Simulation summary

| Compound | Space group | Case | Method | Remark | Result |
|---|---|---|---|---|---|
| GaN | - | magnesium–lithium complex (MgGa–LiGa), total magnetic moment 1 μB for q = 0 and 2 μB for q = -1, metastable configuration at q = -1 | DD-r²SCAN | from an extrapolated curve; such barriers missed their lab check, and real ones can be far lower | classical hole capture barrier at charge -1 from the configuration coordinate diagram 1.29 eV |
| α-cristobalite SiO2(101) with 4.9 single silanols per nm² | - | O atom (in C4H12NO3Si; bonded to 2 O) of the adsorbed product of the step O-SiMe2(NMe2)* + O3 → O-SiMe(NMe2)(OOOMe)* (earlier: SiMe2(NMe2)2 binds at O-H and loses NMe2 as HNMe2), coverage 0.61 per nm² | r²SCAN ΔSCF on r²SCAN+rVV10 geometries | not checked against measurements; the product may have lower forms; less sure, as electrons probably drifted into a level that the hole pulls down | O 1s XPS binding-energy shift relative to O bonded to 2 O in O3 gas -7.31 eV; final-state (screening) contribution to the O 1s core-level binding-energy shift relative to O bonded to 2 O in gaseous O3 -2.48 eV |
| the aqueous reaction HCl + W(O)2(OH)(NHW(O)2(OH)) → W(O)2(OH)(NH2) + W(O)2Cl(OH) | - | undissociated molecules at 1 mol/L in pure water, no explicit solvent | LC-ωPBE-D3(BJ)/SMD//B3LYP-D4 | checked against only a few measurements | Gibbs free energy of reaction at 25 °C -51.9 kJ/mol |
| bare m-HfO2(001) surface | - | surface O atom (bonded to Hf, and to C of the adsorbate; 0.7 Å above the adsorbate-free surface's top heavy atom) beside reacted hexafluoroacetylacetone (enol) (split into C5HF6O2 (on Hf and O) and H (on O)), adsorbed at a surface density of 0.95 × 10¹⁴ per cm² | r²SCAN+rVV10 | the surface is metastable, as it has a lower form; other products may be lower | oxygen–hafnium bond length 1.99 Å; O(surface)-C(adsorbate) bond distance 1.38 Å |
| NH2/H-terminated Si(100)-(2×1) (one of each per dimer, all NH2 on one side of the row) | - | etch step (*Si)2(*SiH)Si(NH2) + HCl(g) → (*Si)2(*SiH)SiCl + NH3(g) (HCl replacing NH2), 1.18 nm² supercell | r²SCAN+rVV10 | not checked against measurements | ΣE(isolated products) − ΣE(isolated reactants) -0.70 eV; final-state energy relative to the separated reactants (products still adsorbed) -0.96 eV; desorption energy of the gas-phase product 0.27 eV |
| tetragonal SrTiO3 | - | palladium-for-titanium substitution (PdTi), total spin moment of 1 μB in the -1 charge state and 2 μB in the -2 charge state | DD-r²SCAN | depends on the cell's size; may include a distortion of the host itself; such values missed their lab check | reorganization energy in charge state -1, from the optimized geometry of charge state -2 1.17 eV; Huang–Rhys factor in charge state -1, starting from the geometry of charge state -2 26; effective phonon energy ħΩ in charge state -1, along the -1/-2 configuration coordinate 39 meV; reorganization energy in charge state -2, from the optimized geometry of charge state -1 1.24 eV; Huang–Rhys factor in charge state -2, starting from the geometry of charge state -1 27; effective phonon energy ħΩ in charge state -2, along the -1/-2 configuration coordinate 40 meV |
| surface reaction Al(CH3)3_ads → Al(CH3)2_ads + CH3_ads on Rh(111) with a Cl precoverage of 6.0 × 10¹⁴ atoms/cm² | - | 1.01 nm² surface supercell | optB88-vdW//rev-vdW-DF2 | the same calculation in rev-vdW-DF2 missed its lab check on clean surfaces' barriers; the layer rearranges into a higher form than its reference, and a lower one may exist; any barrier to entering the layer is left out | TS energy vs. gas-phase reactant -1.55 eV |
| initially bare Cu(111), after adding 9.1 Cl per nm² | - | one impact of a neutral 15 eV Ar atom, incident along the normal, aimed at a point 0.1 Å from the middle of the widest gap between the top atoms, on a line that passes 0.09 Å from Cu 0.5 Å below the top and 1.39 Å from Cu 2.5 Å below the top, slab at 0 K, depths below the host's highest atom, negative above it | r²SCAN molecular dynamics | one trajectory, not a mean | potential energy change at 1.3 fs -0.06 eV; potential energy change at 8.9 fs -0.03 eV; potential energy change at 16.6 fs 0.16 eV; potential energy change at 24.3 fs 1.10 eV; potential energy change at 34.9 fs 10.26 eV; potential energy change at 60.2 fs 6.47 eV |
| In solute at the Σ13 (510)/[001] symmetrical tilt grain boundary of bcc Mo | - | solute on the Mo site 1.3 Å away from the interface plane, boundary area of 0.76 nm² per solute atom | DFT-r2SCAN | this method missed its lab check | segregation energy from substitutional solution in bulk molybdenum (negative when the solute is bound) -0.29 eV |
| supported Ru_2 cluster on surface-fluorinated α-Al2O3(0001) carrying 15.3 bridge-bonded F atoms/nm² | - | most favorable adsorption geometry found, cluster unreacted with the surface | rev-vdW-DF2 | the same calculation in r2SCAN+rVV10 missed its lab check | binding energy per atom relative to isolated adatoms (positive = bound) 1.96 eV; binding energy of one atom to the rest of the adsorbed cluster, relative to an isolated adatom (positive if bound) 3.93 eV; formation energy per atom with respect to bulk metal 5.07 eV; binding energy per atom relative to free atoms (positive = bound) 2.09 eV |
| intermediate of the gas-phase ligand exchange Hf(N(CH3)2)4 + SiH2Cl2 → Hf(N(CH3)2)3Cl + SiH2ClN(CH3)2 | - | spin singlet, original and newly formed bonds coexisting | ωB97X-D3(BJ) | - | S_rel (298 K, 1 bar, separated reactants as zero) -201.9 J/(mol K); Hirshfeld fragment charge (first reactant) 0.18 e |
| V_Ge near the SiO2/Ge(001) interface | - | 0.8 Å into the Ge from interface 1, at a site bonded to 2 Ge + 2 O | DFT-HSE06 | one site in one model; a metastable level; the defect moves or rebonds away from this site; a nearby site is lower; a lower state of another sort isn't counted; includes a wider rearrangement of the stack; not converged with the cell's size; this method missed its lab check; includes rebonding | charge transition level above the Ge VBM for -3 → -2, at the fixed geometry of the initial charge state 0.91 eV; ΔQ (-2/-3) 26.7 amu^½ Å |
| hexagonal La2O3 | - | yttrium–aluminum complex (YLa–AlLa), charge 0, C1 but nearly Cs symmetry, local vibrational mode: the 4th highest of 4 | DFT-r2SCAN | its lab check passed, but had no case like this | harmonic vibrational frequency 622 cm-1 |
| monoclinic ZrO2 | No. 14 | osmium-for-zirconium substitution (OsZr), charge +3, spin 1/2, about C1 symmetry, nucleus: O with 1 Os at 1.96 Å and 2 Zr at 2.16 to 2.17 Å, 1.96 Å from the atom with the most spin | DD-PBE0 on HSE06 geometries | - | ¹⁷O isotropic hyperfine coupling constant -1.31 MHz; A_dip(¹⁷O) (A∥ = A_iso + 2A_dip) -5.60 MHz; ¹⁷O quadrupole coupling constant -6.85 MHz; N↑ − N↓ in the atom's Voronoi cell 0.021 electrons |
| reaction AlH2(Cp)* → AlH2* + (Cp)* on Al-terminated NiAl(100) | - | - | RPBE//rev-vdW-DF2 | the barrier may be far too high, as the top wasn't joined to the reactant; no saddle, as the path falls straight to the products | maximum energy along the proposed reaction path, relative to the gas-phase reactant -1.64 eV |
| O at an interstitial site in amorphous In-Ga oxide (In:Ga = 3:1 at. ratio) | - | electron chemical potential at the CBM, ½O2 as the reservoir | DD-PBE0 | a learned potential made the glass; not checked against measurements, and a related check on crystals missed | formation energy standard deviation among defect sites, charge 0 0.16 eV |